DFT results

Compound & Symmetry & Case & Functional & Remark & ΔHf [eV atom⁻¹] & observed \\
\hline
Li₂PbGeS₄ & P-42₁m & - & GGA-PBEsol & - & -0.6 & - \\
AgInClBr & Amm2 & - & TPSS & doubtful: it includes the strain energy of another functional's geometry & -0.5 & - \\
A15 vanadium-gallium & - & - & GGA-PBE & doubtful: it includes the strain energy of another functional's geometry & -0.2 & - \\
Ca₂FeSbO₆ & P4/mmm & - & GGA-PBE & - & -2.0 & - \\
In₄NPSb₂ & R3m & - & r²SCAN & doubtful: it includes the strain energy of another functional's geometry & 0.0 & - \\
NiMo & P4/mmm & - & GGA-PBE & - & 0.0 & - \\
tin monotelluride & - & ultrathin sheet & PET-OMAD-S (machine-learned potential) & - & -0.2 & - \\
RbYCdN₂ & P-4m2 & - & GGA-PBEsol & - & -0.4 & - \\
Al₄Se₃Te₃ & P2/m & - & r²SCAN+rVV10 & doubtful: it includes the strain energy of another functional's geometry & -0.6 & - \\
lutetium orthoaluminate & Imma & - & SevenNet-0 (machine-learned potential) & - & -3.3 & - \\
W₂Pt & Fm-3m & - & GGA-PBEsol & - & 0.9 & - \\
kyanite (Al₂SiO₅) & - & - & GGA-PBEsol & - & -3.0 & formation enthalpy = -2594.3 kJ/mol (kyanite, 298 K) \\